Task: estimate the harmonic transition-state theory on RPBE//rev-vdW-DF2 result for acac(ads) + HI(ads) → Hacac(ads) + I(ads) on Cu(111) (Hacac: acetylacetone (enol), acac: acetylacetonate) (remark: no saddle, as the path falls straight to the products).
Answer: log10 of the forward reaction rate per site in s⁻¹ at unit coverages and 200 °C 7.6, log10 of the forward reaction rate per site in s⁻¹ at unit coverages and 300 °C 8.2, log10 of the forward reaction rate per site in s⁻¹ at unit coverages and 400 °C 8.6 and 300 °C reverse rate constant per site at unit coverages, log10(k/s⁻¹) -6.4

Task: estimate the GGA-PBEsol result for CaTiO₃ (perovskite, 8 f.u.) with 1 Bi-for-Ca and 1 Li-for-Ca substitutions (lowest-energy config. found, stress = 0, SG Pm, pseudocubic a ≤ b ≤ c, single domain, 0 K, const. strain) (remark: the same calculation in r2SCAN+rVV10 missed its lab check; the perovskite cell's tilts and polarity may come from its cation order; the cell is polar, so this may be a frozen ferroelectric's response; r2SCAN+rVV10 overestimates undoped CaTiO3's permittivity).
Answer: relative permittivity ε_r in the a direction from the D–E chord between ±1 MV/cm 151, polarization change ΔP along a under an applied field of 1 MV/cm 13.32 μC cm⁻² and energy storage density at 1 MV/cm along the a axis 5.98 J/cm³

Task: estimate the r2SCAN meta-GGA result for a Ga atom (bonded to 5 O; to 4 O without the defect; 3.16 Å from the defect) at an O vacancy with two H 4.0 and 5.8 Å away (charge +2; as one H on metal and a hydroxyl; the missing O was bonded to 3 Ga; the metals nearest to the vacant site are Ga at 2.1 Å, Ga at 2.2 Å, Ga at 2.6 Å, Ga at 2.8 Å and Ga at 3.0 Å) in a-InGaO (In:Ga = 1:5) (remark: not checked against measurements; a learned potential made the glass; includes a lasting rearrangement of the glass; without the cell's charged background, about 0.2 eV higher per unit of positive charge; with the core hole its sign may differ).
Answer: initial-state chemical shift of the Ga 1s binding energy from its mean in the defect-free film 0.47 eV and defect-induced initial-state shift in the Ga 1s binding energy of the same atom 0.46 eV

Task: estimate the r2SCAN meta-GGA result for a complex of N substituting for O and Si substituting for Al in rhombohedral perovskite AlLaO₃ (charge +4, C1 symmetry, local vibrational mode: the 2nd highest of 5 found about its light atoms) (remark: its lab check passed, but had no case like this).
Answer: harmonic wavenumber ν̃ 1024 cm^-1 and harmonic LVM frequency ω with ³⁰Si instead of ²⁸Si as the defect Si atom 1011 cm^-1